Calculated properties

r²SCAN run on AuMo4Ta5 (#123) finished: dip position in the reflection spectrum = 440 nm, minimum reflectance of the dip = 50 %
r²SCAN run on Y2LaSrS4 (#10) finished: dip position in the reflection spectrum = 410 nm, minimum reflectance of the dip = 3 %